First-principles data

We ran r2SCAN on Sr2CuGa3 [Fmmm] and found that its net moment is 0.0 μB per atom. We ran r2SCAN on Y4InN3 [P63/mmc] and found that its energy of formation is -1.6 eV per atom. We ran r2SCAN on TaReSi [Ima2] and found that its bulk modulus is 274 GPa. We ran the study of a defect (r2SCAN, against HSE06's band edges, with one trapped carrier's self-interaction removed) on interstitial Cl in Y3Si6N11 [P4bm] and found that its defect's formation energy in mid-gap, under the growth that favours it is 2.98 eV and its interstitial's formation energy in mid-gap, from its element is 0.54 eV. When Zr4AlSi(101) surface [I422] is calculated with the study of adsorption in BEEF-vdW (on RPBE's structures), the spread of the adsorption energy of CO over BEEF-vdW's ensemble is 0.28 eV. We ran r2SCAN+rVV10 on the (010) surface of Zr3GaO [Cmcm] and found that its work function is 3.6 eV. When Gd2NBr2 [P-3m1] is calculated with r2SCAN+rVV10 (remark: the magnetic order is undecided), the net moment is 0.0 μB per atom. When Nb2Fe3Ga [P63/mmc] is calculated with r2SCAN, the bulk modulus is 164 GPa. We ran r2SCAN+rVV10 on Zr3N2(100) surface [Fddd] and found that its work function is 3.1 eV. We ran r2SCAN+U on AlVO4(01-1) surface [P-1] and found that its adsorption energy of H2O on a metal or metalloid ion is -1.63 eV, its adsorption energy of NH3 on a metal or metalloid ion is -1.74 eV and its adsorption energy of H2O on a metal or metalloid ion less that of NH3 is 0.11 eV. We ran r2SCAN on the (10-10) surface of CaAcIn [P63/mmc] and found that its work function is 3.1 eV. When Zn3In2Te6(100) surface [C2] is calculated with r2SCAN+rVV10, the surface energy is 0.5 J/m². We ran the study of adsorption in HSE06+D4 (starting from r2SCAN's structures) on Ta4MoC4(001) surface [I4/m] and found that its adsorption energy of H by HSE06+D4 is -0.58 eV, its adsorption energy of N by HSE06+D4 is -2.01 eV and its adsorption energy of H less that of N by HSE06+D4 is 1.43 eV. When Zn2InSbO6(11-20) surface [R3] is calculated with r2SCAN+rVV10, the semilocal electron affinity is 5.63 eV and the semilocal ionisation energy is 7.58 eV. We ran r2SCAN on MnCo6Al5 [Cmmm] and found that its energy of formation is -0.5 eV per atom. We ran rev-vdW-DF2 on 1T-RhTe2 [P-3m1] and found that its net moment is 0.0 μB per atom. We ran HSE06 on Ge2Sb2Se5 [P-3m1] and found that its calculated band gap is 0.5 eV. When KNa2GdBr6 [R3] is calculated with HSE06, the calculated band gap is 5.5 eV. When the (010) surface of BiTiNbO6 [Pna21] is calculated with r2SCAN+rVV10, the semilocal ionisation energy is 6.71 eV and the semilocal electron affinity is 3.97 eV. We ran HSE06 on NdP3O9 [C2221] and found that its density is 3.57 g/cm³ and its energy above competing phases is -12 meV/atom. We ran r2SCAN+rVV10 on the (105) surface of MgCdSn2P4 [I-4] (remark: may be polar) and found that its surface energy is 1.0 J/m². We ran r2SCAN+U on Co8(PO4)4BrF3 [P1] and found that its energy of formation is -2.0 eV per atom. We ran r2SCAN on CsNa2PS4 [I-42m] and found that its density is 2.57 g/cm³, its energy above competing phases is 17 meV/atom and its cohesive energy is 3.35 eV/atom. We ran r2SCAN on WSiO5 [Cc] and found that its net moment is 0.0 μB per atom.